Computed values

Crystal & Case & Functional & Remark & Reaction entropy at 298 K and 1 bar [J/(mol K)] & Zero-point contribution to the reaction enthalpy [kJ/mol] \\
\hline
the gas-phase silylation IrH(CO)4 + SiH4 → Ir(SiH3)(CO)4 + H2 & - & ωB97X-D3(BJ) & - & -20.5 & -10.0 \\
oxidative addition reaction RhCl(PF₃)₂ + CH₃OH → RhH(CH₃O)Cl(PF₃)₂ in the gas phase & - & ωB97X-D3(BJ) & a species has a lower, rearranged form & -167.4 & -2.8 \\
the gas-phase reaction CH3C(O)OH + SiH(NH2)3 → H2 + Si(NH2)3(OC(O)(CH3)) & second reactant: a molecular model of a hydride on nitride; surface modeled: silicon nitride & ωB97X-D3(BJ) & - & -58.8 & -19.0 \\
the gas-phase ligand exchange Pt(CH3)2(CO)2 + Si2H6 → PtH(CH3)(CO)2 + CH3SiH2SiH3 & - & ωB97X-D3(BJ) & - & 19.2 & 1.2 \\
gas-phase proton-transfer reaction ScBr₃ + HI → ScBr₂I + HBr & - & ωB97X-D3(BJ) & - & 7.9 & 1.4 \\
gas-phase reaction Mo(MeCp)(CO)(NO) + HOSiH2OSiH2OH → MoH(OSiH2OSiH2OH)(MeCp)(CO)(NO) & second reactant: a molecular model of a pair of neighbouring silanols; surface modeled: silica & ωB97X-D3(BJ) & - & -213.1 & 0.3 \\
gas-phase reaction HfI4 + cyclo[CH2SiH2CH2SiH2] → Hf(CH2SiH2CH2SiH2I)I3 & second reactant: a molecular model of a carbosilane ring of two Si; surface modeled: a low-k organosilicate & ωB97X-D3(BJ) & the new group bends back onto the metal, which a surface may not allow; the bond is only partly broken in the product & -158.0 & 3.6 \\
gas-phase protolysis Ru(EtCp)2 + HCOOH → Ru(EtCp)(HCOO) + EtCpH & EtCpH: 1-ethylcyclopentadiene & ωB97X-D3(BJ) & - & 46.1 & -6.0 \\
the gas-phase insertion TaI5 + SiCl2 → Ta(SiCl2I)I4 & - & ωB97X-D3(BJ) & the bond is only partly broken in the product & -181.5 & 6.0 \\
gas-phase abstraction Rh(acac)3 + OH → Rh(CH3C(O)CHC(CH2)O)(acac)2 + H2O & acac: acetylacetonate & ωB97X-D3(BJ) & - & 16.8 & -1.4 \\
the gas-phase oxygen transfer Ru(PhEt) + N2O → RuO(PhEt) + N2 & PhEt: ethylbenzene & ωB97X-D3(BJ) (ωB97X-V for some structures) & - & -13.2 & -0.7 \\
gas-phase ligand exchange via proton transfer WCl₆ + HN(CH₃)₂ → W(N(CH₃)₂)Cl₅ + HCl & - & ωB97X-D3(BJ) & - & 5.0 & -11.6 \\
gas-phase reaction Si(CH3)3(NHSi(CH3)3) + SiH(NH2)3 → SiH(CH3)3 + Si(CH3)3(NHSi(NH2)3) & second reactant: a molecular model of a hydride on nitride; surface modeled: silicon nitride & ωB97X-D3(BJ) & - & -10.9 & 2.3 \\
gas-phase reaction CoCp(CO) + Si(CH3)(OSiH3)3 → Co(Si(OSiH3)3)(CH3)Cp(CO) & second reactant: a molecular model of a methyl; surface modeled: a low-k organosilicate & ωB97X-D3(BJ) & a species has a lower, rearranged form; a species is a high-lying singlet, not what would really form & -220.5 & 11.2 \\
the gas-phase abstraction InCl3 + H → InCl2 + HCl & - & ωB97X-D3(BJ) & - & 47.8 & 13.9 \\
gas-phase ligand exchange Pt(MeCp)(CH3)3 + SiH2I2 → Pt(MeCp)(CH3)2I + SiH2ICH3 & - & ωB97X-D3(BJ) & - & -9.3 & 1.8 \\
the gas-phase ligand exchange Al(CH3)3 + Si2H6 → AlH(CH3)2 + CH3SiH2SiH3 & - & ωB97X-D3(BJ) & - & 16.4 & 1.5 \\
the gas-phase protolysis Ru(C2H5)Cp(CO)2 + HI → RuCpI(CO)2 + C2H6 & - & ωB97X-D3(BJ) & - & 5.4 & 11.6 \\
gas-phase reaction SiCl3(CH2CH2CH3) + Si(OCH3)(OSiH3)3 → SiCl2(OCH3)(CH2CH2CH3) + SiCl(OSiH3)3 & second reactant: a molecular model of a methoxy group; surface modeled: silica & ωB97X-D3(BJ) & - & 2.4 & 0.2 \\
the gas-phase reaction Hf(CH3)2Cp2 + Si(NH2)4 → Hf(NHSi(NH2)3)(CH3)Cp2 + CH4 & second reactant: a molecular model of an amino group; surface modeled: silicon nitride & ωB97X-D3(BJ) & - & -39.5 & 0.9 \\
metathesis reaction SiH(CH₃)₃ + AlCl₃ → SiHCl(CH₃)₂ + Al(CH₃)Cl₂ in the gas phase & - & ωB97X-D3(BJ) & - & 27.7 & -2.1 \\
gas-phase abstraction WH2Cp2 + H → WHCp2 + H2 & - & ωB97X-D3(BJ) & - & 26.4 & 0.4 \\
the gas-phase reaction Al(CH3)3 + cyclo[NHSiH2NHSiH2] → Al(NHSiH2NHSiH2CH3)(CH3)2 & second reactant: a molecular model of a silazane ring of two Si; surface modeled: silicon nitride & ωB97X-D3(BJ) & the new group bends back onto the metal, which a surface may not allow; a structure keeps a stray imaginary mode & -171.5 & 12.7 \\
the gas-phase abstraction WH2Cp2 + OH → WHCp2 + H2O & - & ωB97X-D3(BJ) & - & 15.5 & 7.5 \\